monoclinic GaIn₃Sr₂ in Cm, No. 8 by r2SCAN → volume 28.3 A^3/atom
monoclinic BCs₃Ge₂O₇ in C2/c, No. 15 by r2SCAN → mean Bader charge on cesium atoms 0.87 e, mean Bader charge on germanium atoms 2.43 e, mean Bader charge on boron atoms 2.44 e, mean Bader charge on oxygen atoms -1.41 e
orthorhombic Sn₅Y₂ in Pmmn, No. 59 by r2SCAN → Y 4d PDOS per atom integrated over occupied states 2.2, yttrium 4d band centre (filled states only, Fermi level at zero) -2.13 eV, Sn 5s PDOS per atom integrated over occupied states 1.4, tin 5s band centre (filled states only, Fermi level at zero) -7.17 eV, Sn 5p PDOS per atom integrated over occupied states 2.6, tin 5p band centre (filled states only, Fermi level at zero) -2.64 eV
hexagonal Ge₃Pr₂Zn₆ in P6̄2m, No. 189 by r2SCAN → Pr 5d PDOS per atom integrated over occupied states 2.6, praseodymium 5d band centre (filled states only, Fermi level at zero) -2.85 eV, Zn 3d PDOS per atom integrated over occupied states 10, zinc 3d band centre (filled states only, Fermi level at zero) -8.05 eV, Ge 4s PDOS per atom integrated over occupied states 1.5, germanium 4s band centre (filled states only, Fermi level at zero) -9.38 eV
Ba4SrTa3O12 in Im-3m by r2SCAN → spectral reflectance R(λ) at 450 nm 12 %, spectral reflectance R(λ) at 550 nm 9 %, spectral reflectance R(λ) at 633 nm 7 %, spectral reflectance R(λ) at 650 nm 7 %
tetragonal AsRbRh in P4/nmm, No. 129 by r2SCAN+rVV10 → spectral reflectance R(λ) at 450 nm 33 %, spectral reflectance R(λ) at 550 nm 33 %, spectral reflectance R(λ) at 633 nm 24 %, spectral reflectance R(λ) at 650 nm 22 %
CsInCl2 in C2/m by r2SCAN+rVV10 shifted to the HSE06 gap → index of refraction at 6° to the a-axis for a wavelength of 589 nm 1.94, index of refraction at 589 nm almost perpendicular to the ab-plane 2.01, refractive index for 589 nm light polarised parallel to the b-axis 2.01
KY(SeO4)2 in C2/m by r2SCAN shifted to the HSE06 gap → long-wavelength refractive index 1.61, ion-clamped dielectric constant 2.60, index of refraction at 589 nm 1.63, double refraction at long wavelengths 0.032, double refraction for 589 nm light 0.033, Abbe number 55